{"formula": "Cr2FeO6Sb", "sg": "R3", "xc": "r2SCAN", "total magnetic moment per atom [μ_B/atom]": 1.0}